{"formula": "La2Bi4Sn6O21", "sg": "#43", "xc": "hybrid DFT (HSE06)", "calculated bandgap energy [eV]": 4.20}
{"formula": "AlZr2SiTe2", "sg": "#115", "xc": "DFT (r2SCAN)", "V/N [Å³/atom]": 21.7}